DFT results

r2SCAN+rVV10 gives Tl5InI6 in C2/m, No. 12 a Tl 6s electron count per atom (filled states) of 2.0, a band center ε_6s − E_VBM of occupied Tl states of -4.55 eV, a Tl 6p electron count per atom (filled states) of 0.9, an In 5s electron count per atom (filled states) of 1.9, a band center ε_5s − E_VBM of occupied In states of -2.82 eV and an In 5p electron count per atom (filled states) of 1.0. r2SCAN+rVV10 predicts that Pa6BCl15 in Im-3m, No. 229 has a Pa 6d electron count per atom (filled states) of 2.3, a Pa 5f electron count per atom (filled states) of 1.7, a band center ε_5f − E_VBM of occupied Pa states of -1.18 eV, a B 2p electron count per atom (filled states) of 2.2, a band center ε_2p − E_VBM of occupied B states of -1.37 eV and a Cl 3p electron count per atom (filled states) of 5.2. r2SCAN+rVV10 gives Cm4O3Br4 in Pmm2, No. 25 a Br 4p electron count per atom (filled states) of 5.3 and a band center ε_4p − E_VBM of occupied Br states of -5.12 eV. r2SCAN+U predicts that CoV2O6·4H2O in C2/c, No. 15 has a Co 3d electron count per atom (filled states) of 7.1, a band center ε_3d − E_VBM of occupied Co states of -2.32 eV, a V 3d electron count per atom (filled states) of 2.9, a band center ε_3d − E_VBM of occupied V states of -3.87 eV, an O 2p electron count per atom (filled states) of 4.9 and a band center ε_2p − E_VBM of occupied O states of -3.44 eV.